DFT results

Compound; Space group; System; Theory; Remark; Result
NbSi4C5; Cm; P substituting for C (next to 4 Si), 1 in 25; PET-MAD-S 1.6 (machine-learned potential); -; substitution energy 1.10 eV
CHf₂N; P4/mmm; -; PW91; -; electronic DOS in a window of about ±0.4 eV centered on the Fermi energy 0.228 states/eV per atom
(11-20) AgCo surface; P-6m2; film 6.6 angstroms in thickness; DFT (LDA); -; "electronic DOS in a window of about ±0.2 eV centered on the Fermi energy 1.098 states/eV per atom; degree of spin polarisation around E_F -74.50 %; largest local spin magnetic moment μ_spin 1.666 μB"
Cl₈HfZr; P-1; -; DFT-r2SCAN; -; theoretical bandgap 4.04 eV
MoNi₃; Pmmn; -; WC; -; theoretical bandgap 0.00 eV
(11-20) CHfNNb surface; P3m1; film 9.3 angstroms in thickness; DFT-PBE; doubtful: it includes the strain energy of another functional's geometry; surface formation energy 3.12 J m⁻²
CuCrTiS4; Imma; -; MACE-MPA-0 (machine-learned potential); -; atomic volume 17.8 Å³ per atom
(100) epsilon-Au₃In surface; -; film 4.7 angstroms in thickness; DFT-PBE; -; electronic DOS in a window of about ±0.2 eV centered on the Fermi energy 0.381 states/eV per atom